Relaxed structures from a DFT study of interstitial Pd in InAl7N8 (Cm)

They can include metastable forms and reference structures, such as a clean host or a free molecule. Learned potentials proposed many of the starting structures, and made any amorphous part.

A periodic cell (Al28In4N32Pd, charge +1, atomic moments summing to 0.8 μB), relaxed in r2SCAN with forces of up to 0.14 eV/Å left:
65
Lattice="-5.0701 6.3149 5.4776 5.0701 6.3149 -5.4776 -5.1002 6.3149 -5.4806" pbc="T T T"
Al -0.034 11.025 -8.141
N -0.753 9.456 -7.425
Al -2.636 9.494 -7.323
Al -2.546 12.639 -7.341
N -0.633 12.631 -7.31
Al -2.655 15.779 -7.336
N -2.989 6.344 -5.473
In -0.006 9.422 -5.483
N 2.104 9.441 -5.479
N -3.232 9.556 -5.494
Al -0.055 12.644 -5.461
N -2.99 12.652 -5.509
N -3.206 15.753 -5.501
N 2.616 6.307 -5.436
Al -1.134 6.411 -5.343
Al -2.55 11.089 -4.582
Al -2.549 14.22 -4.581
Al 2.653 7.933 -4.504
N -5.621 8.066 -4.452
N -5.797 10.958 -4.522
N -0.683 11.155 -4.514
N -5.772 14.307 -4.493
N -0.917 7.919 -4.385
Al -2.803 8.064 -4.446
N -5.589 17.192 -4.43
N 1.886 4.764 -2.754
N 1.867 7.878 -2.765
Al -5.194 11.012 -2.791
Al -0.011 11.029 -2.791
Al -5.14 14.229 -2.752
N -3.177 14.235 -2.754
N -3.218 4.72 -2.651
Al -0.044 4.78 -2.746
Al -5.129 7.919 -2.675
Al -0.06 7.891 -2.739
N -3.181 11.079 -2.734
N -3.246 7.948 -2.634
N -0.517 12.655 -2.068
N -0.735 6.333 -1.975
N -5.85 9.477 -1.968
Al -7.803 12.631 -1.962
Al -2.349 12.707 -1.977
N -5.908 12.635 -1.927
Al -2.508 3.158 -1.829
N -0.599 3.173 -1.848
Al -2.62 6.331 -1.817
Al -2.502 9.501 -1.81
N -0.595 9.491 -1.823
Pd -4.241 12.155 -0.71
Al -0.044 3.209 -0.017
N -3.178 6.323 0.019
In 0.006 6.322 -0.03
Al -0.02 9.432 0.008
In -5.083 9.544 -0.021
N -2.949 9.501 0.016
In -0.101 12.625 -0.014
Al -2.565 4.736 0.908
Al -2.542 7.899 0.922
N -5.747 7.825 0.959
Al -7.834 10.948 1.006
Al -2.372 11.005 0.999
N -5.936 11.141 1.06
N -3.206 4.706 2.703
N -3.187 7.938 2.712
Al -5.06 7.952 2.678

A periodic cell (Al28In4N32Pd, charge +1, atomic moments summing to 0.9 μB), relaxed in r2SCAN with forces of up to 0.21 eV/Å left:
65
Lattice="-5.0701 6.3149 5.4776 5.0701 6.3149 -5.4776 -5.1002 6.3149 -5.4806" pbc="T T T"
Al -0.05 11.038 -8.137
N -0.722 9.471 -7.374
N -0.597 12.636 -7.261
Al -2.511 12.654 -7.255
Al -2.604 9.471 -7.236
N -2.949 6.292 -5.429
N 1.92 6.348 -5.432
Al 0.003 6.354 -5.427
Al -5.114 9.471 -5.406
N -3.164 9.471 -5.402
In 0.02 9.472 -5.426
N 2.121 9.471 -5.435
N -2.948 12.65 -5.43
Al 0.003 12.588 -5.428
In -5.06 12.696 -5.436
In -5.06 18.877 -5.436
Pd -4.263 15.78 -4.615
N -0.666 7.781 -4.451
Al -2.537 7.884 -4.52
Al 2.555 7.902 -4.5
N -5.745 7.97 -4.474
N -5.745 10.973 -4.474
Al -2.536 11.058 -4.521
N -0.666 11.162 -4.451
Al -2.341 14.118 -4.445
N -5.92 14.308 -4.391
N -5.917 17.263 -4.393
N -3.152 4.728 -2.674
N -3.214 7.847 -2.74
Al -5.096 7.866 -2.745
Al -0.031 7.885 -2.709
N 1.903 7.896 -2.68
Al -5.096 11.076 -2.745
N -3.214 11.096 -2.74
Al -0.031 11.058 -2.709
Al -5.122 14.218 -2.658
N -3.152 14.215 -2.674
Al 0.008 4.767 -2.615
N 1.896 4.761 -2.602
N -5.67 9.471 -2.031
Al -2.711 9.471 -2.005
N -0.708 6.344 -1.901
Al -7.571 9.472 -1.853
N -0.788 9.472 -1.948
N -0.708 12.599 -1.901
Al -2.481 3.157 -1.777
N -0.572 3.157 -1.773
Al -2.589 6.318 -1.787
Al -7.581 12.604 -1.777
N -5.667 12.621 -1.782
Al -2.589 12.624 -1.786
Al -1.082 9.471 -0.14
N -3.15 6.279 0.045
N -7.528 9.472 0.027
In -5.171 9.473 -0.003
N -2.943 9.471 -0.01
Al -2.515 4.726 0.977
Al -7.414 11.139 1.033
N -5.544 7.729 1.086
Al -2.721 7.812 1.058
Al -2.72 11.13 1.058
N -5.546 11.215 1.087
N -3.167 4.732 2.798
Al -5.062 7.861 2.863
N -3.175 7.867 2.877

A periodic cell (Al28In4N32Pd, charge +3, atomic moments summing to 0.8 μB), relaxed in r2SCAN with forces of up to 0.17 eV/Å left:
65
Lattice="-5.0701 6.3149 5.4776 5.0701 6.3149 -5.4776 -5.1002 6.3149 -5.4806" pbc="T T T"
Al -0.203 11.178 -8.076
N -0.727 9.468 -7.44
Al -2.646 9.47 -7.275
Al -2.556 12.683 -7.273
Al -2.611 15.783 -7.325
N -0.636 12.713 -7.233
N 1.917 6.347 -5.467
In 0.012 9.474 -5.451
N 2.108 9.475 -5.465
In -5.071 12.633 -5.503
N -2.98 12.641 -5.458
Al -0.006 6.331 -5.428
Al -5.117 9.475 -5.425
N -3.169 9.469 -5.444
Al -0.005 12.616 -5.421
N -2.763 15.776 -5.417
Al -2.554 7.887 -4.555
N -0.683 7.779 -4.489
Al 2.539 7.908 -4.516
N -5.762 7.993 -4.476
N -5.757 10.964 -4.476
Al -2.554 11.053 -4.549
N -0.68 11.165 -4.488
Al -2.376 14.126 -4.531
N -5.762 14.331 -4.447
N -5.852 17.302 -4.427
Pd -4.337 15.806 -3.922
N -3.222 4.655 -2.789
N -3.23 7.87 -2.758
N -3.224 11.062 -2.751
Al 0.006 4.75 -2.669
N 1.911 4.77 -2.652
Al -5.126 7.918 -2.746
Al -0.043 7.871 -2.748
N 1.868 7.889 -2.712
Al -5.12 11.029 -2.744
Al -0.036 11.069 -2.748
N -3.198 14.23 -2.732
Al -5.207 14.081 -2.588
N -0.747 6.311 -1.961
N -5.777 9.473 -1.982
Al -2.636 9.466 -1.996
N -0.727 12.619 -1.951
N -0.705 9.472 -1.926
Al -2.449 3.133 -1.767
N -0.562 3.152 -1.8
Al -2.614 6.34 -1.834
Al -7.62 12.577 -1.806
N -5.706 12.551 -1.765
Al -2.598 12.594 -1.821
Al -0.94 9.507 -0.128
N -3.138 6.29 0.008
In -5.101 9.461 -0.028
N -2.863 9.472 -0.02
In -10.144 12.632 -0.01
N -8.047 12.612 0.012
Al -7.43 11.12 0.914
Al -2.526 4.72 0.963
N -5.594 7.763 1.05
Al -2.661 7.832 1.005
Al -2.695 11.131 1.013
N -5.582 11.174 1.041
N -3.196 4.736 2.764
Al -5.057 7.868 2.808
N -3.146 7.859 2.809

A periodic cell (Al56In8N64Pd, charge +2, atomic moments summing to 1.7 μB), relaxed in r2SCAN:
129
Lattice="-10.1702 -6.3149 -0.003 10.1702 -6.3149 0.003 0.0301 -6.3149 10.9582" pbc="T T T"
N -2.956 -9.472 0.01
Al -0.012 -9.472 0.039
N 1.951 -9.472 0.03
N -8.02 -6.303 0.01
Al -5.07 -6.304 0.014
N -3.143 -6.325 0.014
N 2.15 -6.326 0.012
Al 5.101 -6.325 0.017
N 7.028 -6.305 0.017
N 2.414 -3.157 0.03
Al -7.437 -7.807 0.936
Al 2.734 -4.822 0.939
Al -2.526 -11.034 0.96
Al 2.57 -11.036 0.959
N -0.641 -10.948 1.017
N -0.641 -7.997 1.017
Al -2.526 -7.91 0.96
Al 2.571 -7.908 0.959
N 4.471 -7.788 1.015
Al 7.516 -7.805 1.021
N -5.611 -7.741 1.036
N 4.56 -4.888 1.039
N -5.7 -4.84 1.013
Al -2.655 -4.824 1.019
N -0.756 -4.68 1.054
N -0.756 -1.635 1.054
Pd 0.828 -3.159 1.425
N -8.262 -7.905 2.75
Al -5.045 -11.072 2.781
N -3.148 -11.063 2.779
Al 5.055 -11.071 2.785
Al 0.004 -11.012 2.759
N 1.921 -11.031 2.763
Al -5.046 -7.872 2.781
N -3.148 -7.882 2.779
Al 0.004 -7.934 2.759
N 1.921 -7.914 2.763
Al 5.055 -7.873 2.785
N 6.973 -7.863 2.809
N -3.198 -4.766 2.806
N 1.909 -4.725 2.752
Al -0.098 -14.114 2.867
Al -0.098 -4.832 2.867
N -0.692 -9.473 3.533
N -5.798 -6.325 3.531
N 4.372 -6.304 3.533
N -0.72 -3.158 3.527
Al -2.512 -12.599 3.69
N -0.593 -12.571 3.714
Al 2.497 -12.603 3.671
Al -7.534 -9.472 3.693
N -5.638 -9.472 3.665
Al -2.572 -9.472 3.667
Al 2.593 -9.472 3.669
N 4.512 -9.472 3.678
Al 7.536 -9.473 3.684
N -0.593 -6.375 3.714
Al -2.512 -6.345 3.69
Al 2.497 -6.342 3.671
In 0.022 -15.787 5.507
N -2.966 -12.636 5.498
N 1.938 -12.627 5.508
In 5.097 -12.626 5.492
N -8.045 -9.472 5.487
Al -5.088 -9.472 5.523
N -3.14 -9.472 5.511
In 0.022 -9.473 5.489
N 2.132 -9.472 5.492
Al 5.071 -9.472 5.534
N 7.029 -9.472 5.522
N -2.966 -6.309 5.498
N 1.938 -6.317 5.508
In 5.097 -6.318 5.492
Al -0.005 -12.613 5.553
Al -0.005 -6.332 5.553
Al -2.52 -14.207 6.444
Al 2.556 -14.207 6.439
Al -7.614 -11.052 6.436
Al -2.528 -11.062 6.42
Al 7.65 -11.052 6.447
Al 2.563 -11.044 6.444
Al -2.528 -7.883 6.421
Al 2.563 -7.9 6.444
N -0.641 -14.091 6.5
N -0.654 -11.157 6.505
N -5.744 -10.936 6.483
N 4.438 -10.939 6.503
N -5.744 -8.008 6.483
N 4.438 -8.005 6.503
N -0.654 -7.788 6.505
N -0.641 -4.854 6.5
N -3.143 -14.225 8.247
Al 0.012 -14.191 8.245
N 1.929 -14.187 8.248
Al 5.063 -14.206 8.22
N -8.241 -11.072 8.245
Al -5.107 -11.053 8.217
N -3.202 -11.067 8.213
Al 0.003 -11.068 8.236
Al 10.182 -11.069 8.248
Al 5.119 -11.036 8.232
N 7.027 -11.035 8.25
N -3.202 -7.879 8.214
Al 0.003 -7.877 8.236
Al 5.119 -7.909 8.232
N 1.914 -11.057 8.254
N 1.914 -7.887 8.254
N -0.683 -12.621 9.015
N -5.758 -9.472 8.993
Al -2.606 -9.473 8.963
N 4.444 -9.472 8.977
N -0.683 -6.324 9.015
Al -2.467 -15.787 9.14
Al 2.506 -15.787 9.131
Al -7.556 -12.636 9.125
N -5.639 -12.637 9.143
Al -2.57 -12.636 9.122
Al 2.615 -12.623 9.127
N 4.531 -12.622 9.146
Al 7.601 -12.624 9.125
N -0.68 -9.473 9.062
Al 2.562 -9.472 9.104
N -0.543 -15.787 9.151
In -10.098 -12.629 10.95
In -5.05 -9.472 10.937
N -2.848 -9.472 10.944
Al -0.929 -9.473 10.87
In 0.073 -12.631 10.953
In 5.119 -9.472 10.952

A periodic cell (Al56In8N64Pd, charge +4), relaxed in r2SCAN:
129
Lattice="-10.1702 -6.3149 -0.003 10.1702 -6.3149 0.003 0.0301 -6.3149 10.9582" pbc="T T T"
N -2.94 -9.472 0.004
Al -0.012 -9.472 0.025
N 1.95 -9.472 0.022
N -8.018 -6.297 0
Al -5.071 -6.302 0.007
N -3.122 -6.313 0.019
N 2.153 -6.333 0.003
Al 5.1 -6.327 0.01
N 7.049 -6.317 0.021
N 2.191 -3.157 0.133
Al 2.578 -11.029 0.947
Al 2.578 -7.915 0.947
Al -7.454 -7.796 0.916
Al 2.717 -4.833 0.919
Al -2.519 -11.037 0.957
N -0.638 -10.956 1.01
N -0.638 -7.988 1.01
Al -2.519 -7.908 0.956
N -5.636 -7.755 1.014
N 4.481 -7.789 1.009
Al 7.514 -7.825 1.012
N 4.534 -4.875 1.018
N -5.69 -4.839 1.006
Al -2.656 -4.805 1.01
N -0.654 -4.631 1.038
N -0.655 -1.685 1.039
Pd 0.724 -3.158 1.657
Al 0.001 -10.988 2.749
N -8.314 -7.96 2.697
Al 0.001 -7.958 2.749
N 1.858 -4.67 2.699
Al -5.054 -11.065 2.763
N -3.164 -11.058 2.764
Al 5.052 -11.075 2.775
N 1.916 -11.033 2.751
Al -5.054 -7.88 2.763
N -3.164 -7.887 2.763
N 1.916 -7.913 2.751
Al 5.052 -7.87 2.775
N 6.994 -7.858 2.8
N -3.177 -4.771 2.797
Al -0.143 -14.013 2.896
Al -0.142 -4.933 2.896
N -0.66 -3.158 3.445
N -0.706 -9.473 3.526
N -5.819 -6.337 3.513
N 4.352 -6.293 3.517
Al -2.542 -12.573 3.697
Al 2.489 -12.573 3.679
N -0.621 -12.516 3.732
Al -7.509 -9.472 3.718
N -5.645 -9.472 3.654
Al -2.585 -9.472 3.661
Al 2.594 -9.473 3.666
N 4.52 -9.472 3.67
Al 7.511 -9.472 3.663
Al -2.542 -6.372 3.696
N -0.621 -6.429 3.731
Al 2.489 -6.373 3.68
In 0.022 -15.787 5.508
N -2.989 -12.636 5.496
N 1.923 -12.632 5.496
In 5.076 -12.626 5.492
N -8.056 -9.472 5.479
Al -5.087 -9.472 5.523
N -3.149 -9.472 5.501
In 0.007 -9.473 5.482
N 2.119 -9.473 5.483
Al 5.066 -9.472 5.528
N 7.043 -9.472 5.499
N -2.989 -6.309 5.495
N 1.923 -6.313 5.496
In 5.076 -6.319 5.492
Al -0.018 -12.6 5.564
Al -0.018 -6.346 5.564
Al -2.54 -14.204 6.441
Al 2.552 -14.207 6.438
Al -7.618 -11.052 6.435
Al -2.544 -11.06 6.414
Al 7.63 -11.055 6.444
Al 2.553 -11.037 6.442
Al -2.544 -7.885 6.414
Al 2.552 -7.908 6.442
N -0.655 -14.093 6.481
N -0.671 -11.152 6.5
N -5.754 -10.934 6.476
N 4.428 -10.933 6.502
N -5.754 -8.01 6.476
N 4.428 -8.012 6.503
N -0.671 -7.793 6.499
N -0.656 -4.852 6.481
N -3.169 -14.235 8.246
Al 0.006 -14.196 8.233
N 1.92 -14.189 8.239
Al 5.059 -14.207 8.212
N -8.25 -11.071 8.236
Al -5.112 -11.052 8.209
N -3.209 -11.067 8.209
Al -0.01 -11.078 8.218
Al 10.176 -11.064 8.235
Al 5.088 -11.031 8.24
N 7.002 -11.025 8.249
N -3.208 -7.878 8.209
Al -0.009 -7.868 8.218
Al 5.088 -7.914 8.241
N 1.898 -11.064 8.256
N 1.898 -7.881 8.256
Al -2.609 -9.473 8.94
N -0.698 -12.625 9.002
N -5.761 -9.472 8.986
N -0.673 -9.473 9.033
N 4.366 -9.472 9.019
N -0.698 -6.32 9.001
Al -2.465 -15.787 9.129
N -0.546 -15.787 9.139
Al 2.503 -15.788 9.122
Al -7.554 -12.627 9.112
N -5.641 -12.634 9.142
Al -2.585 -12.64 9.11
Al 2.616 -12.633 9.115
N 4.53 -12.625 9.144
Al 7.586 -12.62 9.112
Al 2.483 -9.473 9.115
Al -0.903 -9.472 10.815
In -5.012 -15.788 10.946
In 0.089 -12.656 10.916
In -10.082 -12.604 10.914
In -5.049 -9.472 10.922
N -2.812 -9.473 10.943

A periodic cell (Al56In8N64Pd, charge +1, atomic moments summing to 0.8 μB), relaxed in r2SCAN:
129
Lattice="-10.1702 -6.3149 -0.003 10.1702 -6.3149 0.003 0.0301 -6.3149 10.9582" pbc="T T T"
N -2.955 -9.476 0.011
Al -0.014 -9.473 0.041
N 1.951 -9.467 0.03
N -8.008 -6.3 0.012
Al -5.055 -6.296 0.008
N -3.137 -6.32 0.004
In 0.035 -6.278 0.01
N 2.146 -6.311 0.026
Al 5.085 -6.322 0.023
N 7.008 -6.303 0.012
N 2.626 -3.194 0.018
In 5.07 -3.179 0.001
In 0.037 -0.051 0.029
Pd 0.864 -2.885 0.896
Al -2.526 -11.04 0.958
N -0.635 -10.959 1.01
Al 2.563 -11.033 0.963
N -0.638 -7.99 1.009
Al -2.526 -7.909 0.955
Al 2.559 -7.895 0.966
Al -7.367 -7.788 0.959
N 4.459 -7.79 1.021
Al 7.456 -7.802 1.039
N -5.548 -7.726 1.042
N -5.709 -4.844 1.012
Al -2.659 -4.825 1.022
Al 2.721 -4.802 0.994
N -0.776 -4.633 1.033
N 4.572 -4.911 1.067
N -0.87 -1.641 1.104
N -8.241 -7.905 2.747
Al -0.061 -14.198 2.836
Al -5.035 -11.081 2.794
N -3.131 -11.068 2.785
Al 5.051 -11.069 2.785
Al 0.003 -11.027 2.758
N 1.922 -11.031 2.766
Al -5.02 -7.867 2.791
N -3.121 -7.87 2.785
Al 0.005 -7.903 2.754
N 1.923 -7.91 2.77
Al 5.035 -7.875 2.798
N 6.936 -7.869 2.828
N -3.21 -4.756 2.803
Al -0.012 -4.704 2.773
N 1.927 -4.73 2.771
N -0.679 -9.465 3.524
N -5.795 -6.324 3.53
N 4.37 -6.307 3.548
N -0.733 -3.154 3.562
Al -2.491 -12.62 3.681
N -0.57 -12.61 3.694
Al 2.495 -12.615 3.668
Al -7.549 -9.48 3.658
N -5.63 -9.469 3.661
Al -2.56 -9.469 3.664
Al 2.584 -9.471 3.671
N 4.498 -9.478 3.684
Al 7.548 -9.471 3.691
Al -2.469 -6.314 3.672
N -0.555 -6.301 3.667
Al 2.489 -6.32 3.678
In 0.024 -15.792 5.508
In -5.064 -12.635 5.488
N -2.955 -12.64 5.492
Al -0.001 -12.624 5.536
N 1.941 -12.625 5.51
N -8.041 -9.47 5.479
Al -5.093 -9.469 5.515
N -3.136 -9.469 5.508
In 0.023 -9.469 5.485
N 2.132 -9.473 5.499
Al 5.07 -9.473 5.535
N 7.022 -9.473 5.531
In -5.06 -6.31 5.479
N -2.95 -6.3 5.482
Al 0 -6.311 5.522
N 1.941 -6.321 5.521
Al -2.51 -14.209 6.442
Al 2.553 -14.206 6.432
Al -7.618 -11.05 6.429
Al -2.523 -11.064 6.409
Al 7.66 -11.05 6.446
Al 2.563 -11.048 6.445
Al -2.521 -7.874 6.408
Al 2.562 -7.898 6.449
N -0.634 -14.091 6.506
N -0.649 -11.162 6.492
N -5.746 -10.935 6.474
N 4.44 -10.947 6.5
N -5.745 -8.003 6.474
N 4.439 -8.002 6.503
N -0.646 -7.771 6.489
N -0.635 -4.856 6.513
Al -5.033 -14.219 8.222
N -3.129 -14.22 8.244
Al 0.013 -14.186 8.25
N 1.931 -14.181 8.249
Al 5.048 -14.196 8.212
N -8.24 -11.074 8.246
Al -5.119 -11.057 8.207
N -3.218 -11.077 8.194
Al -0.005 -11.059 8.23
Al 5.135 -11.042 8.224
N 7.04 -11.042 8.248
N -3.22 -7.863 8.194
Al -0.003 -7.883 8.231
Al 10.182 -11.078 8.259
N 1.913 -11.047 8.258
N 1.917 -7.901 8.265
Al -2.656 -9.471 8.929
N 4.498 -9.472 8.949
N -0.677 -12.613 9.017
N -5.767 -9.47 8.979
N -0.747 -9.47 9.017
N -0.678 -6.335 9.034
Al -2.467 -15.788 9.143
Al 2.498 -15.785 9.128
Al -7.557 -12.641 9.128
N -5.638 -12.638 9.139
Al -2.562 -12.631 9.117
Al 2.606 -12.612 9.142
N 4.523 -12.618 9.147
Al 7.602 -12.628 9.131
Al 2.619 -9.482 9.104
N -0.541 -15.788 9.151
Al -1.039 -9.467 10.836
In 5.082 -15.788 10.936
N -2.914 -9.475 10.92

A periodic cell (Al56In8N64Pd, charge +3, atomic moments summing to 0.9 μB), relaxed in r2SCAN:
129
Lattice="-10.1702 -6.3149 -0.003 10.1702 -6.3149 0.003 0.0301 -6.3149 10.9582" pbc="T T T"
In -5.059 -9.476 0.003
N -2.951 -9.471 0.006
Al -0.015 -9.47 0.029
N 1.947 -9.473 0.028
N -8.025 -6.298 0.009
Al -5.076 -6.305 0.013
N -3.14 -6.325 0.015
N 2.147 -6.333 0.014
Al 5.089 -6.323 0.015
N 7.021 -6.297 0.013
N 2.222 -3.16 0.135
Al -7.46 -7.792 0.946
Al -2.526 -11.033 0.958
Al 2.571 -11.031 0.958
N -0.644 -10.944 1.014
N -0.641 -7.994 1.014
Al -2.524 -7.909 0.959
Al 2.572 -7.916 0.96
N -5.637 -7.752 1.026
N 4.473 -7.789 1.016
Al 7.511 -7.798 1.008
N 4.53 -4.88 1.034
N -5.698 -4.841 1.012
Al -2.646 -4.82 1.005
Al 2.707 -4.842 0.961
N -0.71 -4.674 1.03
N -0.738 -1.615 1.032
Pd 0.755 -3.156 1.607
N -8.279 -7.91 2.738
Al -5.055 -11.074 2.778
N -3.162 -11.059 2.77
Al 5.057 -11.075 2.781
Al 0 -10.993 2.754
N 1.917 -11.032 2.762
Al 0.003 -7.955 2.755
Al -5.055 -7.877 2.775
N -3.161 -7.886 2.77
N 1.92 -7.921 2.764
Al 5.057 -7.876 2.783
N 6.985 -7.859 2.8
N -3.182 -4.772 2.794
N 1.903 -4.744 2.76
Al -0.115 -14.015 2.852
Al -0.094 -4.931 2.86
N -0.643 -3.159 3.413
N -0.704 -9.473 3.533
N -5.803 -6.329 3.528
N 4.373 -6.308 3.536
Al 7.535 -9.473 3.644
Al -2.533 -12.584 3.695
Al 2.498 -12.587 3.682
N -0.613 -12.53 3.729
Al -7.521 -9.481 3.709
N -5.643 -9.474 3.662
Al -2.584 -9.473 3.665
Al 2.594 -9.477 3.674
N 4.517 -9.476 3.676
Al -2.53 -6.362 3.693
N -0.611 -6.416 3.727
Al 2.504 -6.369 3.69
N -2.978 -12.636 5.5
N 1.93 -12.626 5.509
In 5.085 -12.625 5.5
In -10.146 -9.472 5.472
N -8.051 -9.474 5.486
Al -5.091 -9.473 5.526
N -3.148 -9.473 5.507
In 0.012 -9.473 5.488
N 2.122 -9.475 5.495
Al 5.076 -9.474 5.527
N 7.054 -9.473 5.489
N -2.979 -6.31 5.497
N 1.932 -6.326 5.515
In 5.087 -6.323 5.504
Al -0.012 -12.603 5.56
Al -0.01 -6.344 5.561
Al -2.53 -14.208 6.438
Al 2.551 -14.207 6.441
Al -7.619 -11.056 6.439
Al -2.539 -11.06 6.42
Al 7.64 -11.053 6.439
Al -2.54 -7.885 6.42
N -0.647 -14.101 6.476
N -0.666 -11.154 6.506
Al 2.555 -11.039 6.453
N -5.752 -10.937 6.483
N 4.433 -10.931 6.508
N -5.752 -8.01 6.483
N 4.433 -8.018 6.51
Al 2.556 -7.911 6.455
N -0.667 -7.792 6.506
N -0.647 -4.845 6.475
N -3.166 -14.236 8.242
Al 0.006 -14.199 8.229
N 1.921 -14.189 8.246
Al 5.057 -14.208 8.22
N -8.25 -11.072 8.243
Al -5.112 -11.053 8.217
N -3.208 -11.066 8.215
Al -0.012 -11.074 8.231
Al 10.176 -11.06 8.231
Al 5.09 -11.029 8.245
N 7.004 -11.023 8.243
N -3.209 -7.879 8.215
Al -0.012 -7.87 8.231
Al 5.091 -7.918 8.247
N 1.897 -11.061 8.267
N 1.898 -7.886 8.269
N -0.7 -12.632 8.996
N -5.763 -9.473 8.995
Al -2.607 -9.472 8.961
N 4.374 -9.474 9.024
N -0.702 -6.312 8.995
Al -2.471 -15.787 9.132
N -0.55 -15.787 9.141
Al 2.502 -15.788 9.129
Al -7.56 -12.631 9.124
N -5.646 -12.637 9.145
Al -2.586 -12.643 9.113
Al 2.609 -12.63 9.127
N 4.522 -12.624 9.147
Al 7.582 -12.616 9.116
N -0.674 -9.471 9.06
Al 2.49 -9.475 9.137
In 0.077 -12.654 10.919
In -10.097 -12.6 10.916
In -5.047 -9.473 10.934
N -2.832 -9.47 10.947
Al -0.912 -9.458 10.859

A periodic cell (Al28In4N32Pd, charge +2, atomic moments summing to 1.7 μB), relaxed in r2SCAN with forces of up to 0.35 eV/Å left:
65
Lattice="-5.0701 6.3149 5.4776 5.0701 6.3149 -5.4776 -5.1002 6.3149 -5.4806" pbc="T T T"
Al -0.022 11.046 -8.206
N -0.713 9.481 -7.468
Al -2.593 9.49 -7.296
Al -2.467 12.639 -7.295
N -0.566 12.641 -7.28
Pd -4.232 14.694 -6.13
N -2.949 6.312 -5.475
Al -0.025 6.358 -5.488
N 1.894 6.384 -5.465
N -3.161 9.501 -5.452
In 0.008 9.497 -5.519
N 2.109 9.482 -5.488
N -2.975 12.702 -5.456
N -2.588 15.817 -5.454
Al -5.106 9.437 -5.443
Al -2.55 7.907 -4.562
Al 2.566 7.928 -4.56
N -0.684 7.809 -4.535
N -5.738 7.977 -4.48
Al -2.524 11.068 -4.533
N -0.657 11.169 -4.477
N -5.809 14.28 -4.469
N -5.778 10.859 -4.427
Al -2.34 14.194 -4.43
N -5.893 17.371 -4.397
Al -5.065 7.881 -2.757
N -3.17 7.889 -2.752
Al -0.074 7.856 -2.835
N -3.174 4.727 -2.74
Al 0.001 4.752 -2.692
N 1.926 7.924 -2.704
Al -5.043 11.069 -2.736
N -3.158 11.086 -2.741
Al 0.001 11.097 -2.733
Al -5.065 14.244 -2.739
N -3.147 14.243 -2.725
N 1.887 4.787 -2.646
N -0.721 6.324 -1.972
N -5.618 9.479 -2.004
Al -2.627 9.479 -1.934
N -0.672 9.502 -1.865
Al -7.467 9.564 -1.906
N -0.697 12.634 -1.944
Al -2.488 3.174 -1.833
N -0.568 3.164 -1.81
Al -2.611 6.311 -1.847
Al -7.553 12.637 -1.821
N -5.64 12.639 -1.849
Al -2.578 12.658 -1.818
In -0.078 6.14 0.017
Al -5.054 6.292 0.024
N -3.123 6.283 0.008
In -5.095 9.482 0.003
N -2.869 9.503 0.012
In -10.119 12.6 -0.008
Al -0.963 9.586 0.087
Al -2.548 4.711 0.952
N -5.556 7.752 1.047
Al -2.64 7.813 0.997
Al -7.513 11.11 0.98
N -5.62 11.212 1.025
Al -2.674 11.208 1.034
N -3.146 4.765 2.764
Al -5.034 7.878 2.812
N -3.138 7.884 2.806

A periodic cell (Al28In4N32Pd, charge +4), relaxed in r2SCAN with forces of up to 0.17 eV/Å left:
65
Lattice="-5.0701 6.3149 5.4776 5.0701 6.3149 -5.4776 -5.1002 6.3149 -5.4806" pbc="T T T"
Al -0.023 10.994 -8.188
N -0.713 9.44 -7.407
Al -2.606 9.427 -7.294
Al -2.467 12.577 -7.284
N -0.553 12.597 -7.274
Al -2.573 15.752 -7.29
N -3.267 9.322 -5.506
In -0.041 9.47 -5.452
N -3.207 15.861 -5.487
In -5.061 6.272 -5.404
Al -0.082 6.3 -5.364
N 2.127 9.455 -5.442
N -3.021 12.576 -5.411
N 1.852 6.287 -5.3
Al -3.47 10.863 -4.597
Al -2.702 14.375 -4.613
Al -2.548 7.865 -4.513
N -5.507 10.899 -4.482
N -0.677 7.795 -4.437
N -5.807 7.938 -4.449
Al 2.5 7.867 -4.439
N -0.341 11.248 -4.394
N -5.706 14.342 -4.425
N -5.783 17.24 -4.443
Pd -1.813 12.419 -3.702
N -3.188 4.676 -2.719
Al 0.008 4.71 -2.711
Al -5.085 7.873 -2.723
N -3.182 7.893 -2.719
Al 0.011 7.857 -2.715
N -3.166 11.024 -2.686
N -3.15 14.132 -2.722
Al -5.108 14.195 -2.684
N 1.911 4.71 -2.649
N 1.917 7.844 -2.631
Al -5.189 11.027 -2.619
Al 0.181 10.971 -2.625
N -0.696 6.28 -2.016
N -0.731 12.569 -1.961
Al -2.573 6.286 -1.888
N -5.766 9.423 -1.93
N -0.61 3.11 -1.842
Al -2.502 3.151 -1.819
Al -2.455 9.407 -1.816
N -0.55 9.447 -1.798
Al -7.553 12.627 -1.798
N -5.633 12.622 -1.765
Al -2.734 12.614 -1.555
Al -4.882 6.311 -0.063
In -0.148 6.4 -0.071
Al -0.131 2.993 -0.036
N -2.983 6.308 0.004
N -2.956 9.448 0.022
In -5.047 9.468 0.005
Al -0.047 9.498 0.047
N -8.043 12.61 0.008
Al -2.46 4.706 0.956
N -5.788 7.677 1.02
Al -2.485 7.9 0.978
Al -2.546 11.015 1.032
Al -7.614 11.051 0.966
N -5.746 11.101 1.037
N -3.014 4.726 2.778
N -3.15 7.839 2.756
Al -5.023 7.887 2.789
